Formula; Space group; Functional; Result
orthorhombic Rh3La4Si; Pmm2; r2SCAN; "⟨V_Bader⟩(La) 23.1 Å³; ⟨V_Bader⟩(Rh) 26.1 Å³; ⟨V_Bader⟩(Si) 24.4 Å³"
monoclinic BeLi2H4; P21/c; r2SCAN; "⟨V_Bader⟩(Li) 3.6 Å³; ⟨V_Bader⟩(Be) 2.1 Å³; ⟨V_Bader⟩(H) 12.4 Å³"
hexagonal HgNa6O4; P63mc; r2SCAN; "⟨V_Bader⟩(Na) 9.2 Å³; ⟨V_Bader⟩(Hg) 20.7 Å³; ⟨V_Bader⟩(O) 21.1 Å³"
cubic InPdRhLi; F-43m; r2SCAN; "d_NN(Li–Pd) 2.69 Å; d_NN(Li–Rh) 2.69 Å; d_NN(Rh–In) 2.69 Å"
monoclinic PtMnTe4; C2/m; r2SCAN+rVV10; elastic stiffness C46 -2.0 GPa
monoclinic SiSe2F5; C2/m; r2SCAN+rVV10; "d_NN(Si–F) 1.65 Å; shortest Se–Se bond length 2.35 Å"
tetragonal In2ZnMg6; P42/mnm; r2SCAN; "Zn 3d contribution to N(E_F) in states per eV per Zn atom 0.006; In 5s contribution to N(E_F) in states per eV per In atom 0.080; In 5p contribution to N(E_F) in states per eV per In atom 0.42"
NaBa2ReO6; Fm-3m; r2SCAN; "m*_DOS (electrons) 2.3 m0; effective density of states at the conduction band edge at 300 K 8.9e+19 cm⁻³; energy separation to the next conduction band 0.80 eV; valence-band hole effective mass 2.9 m0; hole DOS effective mass 9.2 m0; valence band effective density of states N_v at 300 K 7e+20 cm⁻³"
monoclinic TiLuO3; Cc; r2SCAN+U; "number of 5d electrons per lutetium atom in filled states 1.2; barycentre of the filled part of the Lu 5d band referenced to the valence band edge E_v -5.66 eV; number of 4f electrons per lutetium atom in filled states 14; barycentre of the filled part of the Lu 4f band referenced to the valence band edge E_v -4.40 eV; number of 3d electrons per titanium atom in filled states 2.1; barycentre of the filled part of the Ti 3d band referenced to the valence band edge E_v -4.03 eV"
rhombohedral Os3MnZr2; R-3m; r2SCAN; "450 nm reflectance 58 %; 550 nm reflectance 61 %; 633 nm reflectance 61 %; 650 nm reflectance 61 %"
C3H3LiMnO6; P213; r2SCAN+U+rVV10; "m*_DOS (electrons) 20 m0; effective density of states at the conduction band edge at 300 K 2.2e+21 cm⁻³; ΔE to next CB (same spin) 0.00 eV; valence-band hole effective mass 32 m0; hole DOS effective mass 17 m0; valence band effective density of states N_v at 300 K 1.7e+21 cm⁻³"
orthorhombic ZnBa2S3; Pnma; r2SCAN+rVV10; "m*_DOS (electrons) 0.52 m0; effective density of states at the conduction band edge at 300 K 9.4e+18 cm⁻³; energy separation to the next conduction band 0.10 eV; valence-band hole effective mass 1.3 m0; hole DOS effective mass 1.7 m0; valence band effective density of states N_v at 300 K 5.4e+19 cm⁻³"
rhombohedral Au2PdCa; R-3m; r2SCAN; DOS(E_F) (with SOC) 0.30 per eV per atom
orthorhombic Zn6LaCa5; Cmmm; r2SCAN; "plasma frequency 3.81 eV; Fermi velocity v_F (rms) 4.71 ×10⁵ m/s; λ × ρ_0 17.0 ×10⁻¹⁶ Ω m²; lowest Drude plasma frequency 3.64 eV; plasma frequency along the direction where it is highest 4.01 eV; figure of merit ρλ along the optimal transport axis 15.1 ×10⁻¹⁶ Ω m²"
orthorhombic PrBS3; Pna21; r2SCAN; "hole effective mass along c 1.5 m0; m_h* (∥ a) 4.0 m0; hole eff. mass (b direction) 4.6 m0"
orthorhombic PtRb2Te2; Immm; r2SCAN+rVV10 shifted to the HSE06 gap; "computed optical absorption onset relative to E_g 0.77 eV; optical absorption edge at 10 μm⁻¹ (direct transitions only) 2.72 eV; direct absorption coefficient at 589 nm 0.00 per μm; photovoltaic efficiency limit of a 0.5 μm film from direct optical transitions 8.6 %"